formula & system & theory & remark & ICOHP(I-Si), mean for added I bonded to 1 Si [eV] & ICOBI_avg (I–Si) for added I with 1 I–Si bonds \\
\hline
I/Si(111), coverage 5.2 I nm⁻², adsorbed on the clean 2×2 adatom/rest-atom reconstruction & 1.53 nm² supercell & r²SCAN+rVV10 & a rebuilt layer, which a real surface needn't reach; from a provisional projection & -5.15 & 0.92 \\